* Cd2 Se1 Te2 Zn1 (space group P3m1, No. 156), (0001)-plane biaxial strain: -0.75%: GGA-PBEsol lowest optical phonon at the zone centre (negative if imaginary) 28.59 cm⁻¹
* ordered Mg$_{0.6}$Zn$_{0.4}$O (space group R$\bar{3}$m, No. 166): r²SCAN mean electron mass 0.34 electron masses
* ordered In$_{0.5}$Ga$_{0.5}$Se$_{0.5}$Te$_{0.5}$ (space group Fmmm, No. 69), (001)-plane biaxial strain: +0.75%: r²SCAN lattice constant a 6.634 Å, lattice constant b 11.85 Å, lattice constant c 11.83 Å, density 5.590 g/cm³, mean distance to the nearest neighbour 2.712 Å, shortest distance from Ga to its first shell of neighbours 2.441 Å
* Cd1 Mg4 O6 Zn1 (space group P$\bar{3}$m1, No. 164): GGA-PBEsol lattice constant a 3.039 Å, lattice constant c 15.02 Å, density 5.128 g/cm³, mean distance to the nearest neighbour 2.131 Å, shortest distance from O to its first shell of neighbours 2.099 Å, longest distance from O to its first shell of neighbours 2.324 Å
* Ti3SiSe8 (space group C2/m), -2.4% biaxial strain in the (100) plane: PET-OMat-S (machine-learned potential) energy relative to the unstrained cell 9.139 meV/atom, mean in-plane stress, positive in tension -2.889 GPa
* ruthenium sesquioxide (space group R$\bar{3}$c, No. 167): PET-OMat-S (machine-learned potential) (remark: without LO-TO splitting) top optical phonon 545 cm⁻¹
* 2H-TaS2 (space group P63/mmc), at 3 GPa: PBE+D3(BJ) lowest optical phonon at the zone centre (negative if imaginary) 24.18 cm⁻¹
* MgCo3O4 (space group P3m1): rigid-ion Morse (force field) shear modulus (Hill average) 32.39 GPa, Young's modulus (Hill average) 89.00 GPa, elastic constant C11 170.4 GPa, elastic constant C12 109.7 GPa, elastic constant C13 97.28 GPa, elastic constant C33 128.9 GPa
* ordered AlP$_{0.5}$As$_{0.5}$ (space group R3m, No. 160): GGA-PBEsol hole mass (harmonic mean over directions) 0.277 m_e, shear modulus (Hill average) 42.50 GPa, Young's modulus (Hill average) 108.2 GPa, energy relative to the Cc structure 3.76 meV/atom
* Mo1 S1 Te1 (space group P$\bar{3}$m1, No. 164), (0001)-plane biaxial strain: -0.8%: PBE+D3(BJ) energy relative to the unstrained cell 1.904 meV/atom, mean in-plane stress, positive in tension -1.738 GPa
* ordered SnS$_{1.5}$Se$_{0.5}$ (space group Imm2, No. 44): LDA (remark: doubtful) hole mass (harmonic mean over directions) 0.593 m_e
* ordered In$_{0.5}$Al$_{0.5}$Bi (space group Pmmm, No. 47), under +1.8% shear between [001] and [100]: GGA-PBE density of states within about 0.2 eV of the Fermi level 0.447 states/eV per atom, mean Fermi velocity 9.649 10⁵ m/s, energy relative to the unstrained cell 0.473 meV/atom, shear stress 0.279 GPa
* Y6ScGaN8 (space group C2/m), -1.5% uniaxial strain along [010]: GGA-PBEsol lattice constant a 21.94 Å, lattice constant b 3.297 Å, lattice constant c 5.893 Å, density 5.957 g/cm³, mean distance to the nearest neighbour 2.319 Å, shortest distance from N to its first shell of neighbours 2.213 Å
* Al1 La1 O6 Y2 (space group P3m1, No. 156): HSE06@PBE theoretical smallest direct gap 4.573 eV
* Ba2 Cu1 La2 O6 (space group I4/mmm, No. 139): vdW-DF-C09 (remark: doubtful) density of states within about 0.4 eV of the Fermi level 0.102 states/eV per atom
* C4 Si3 Ti1 (space group P$\bar{4}$m2, No. 115), +1.2% strain applied along the [001] axis: rSCAN theoretical smallest direct gap 1.674 eV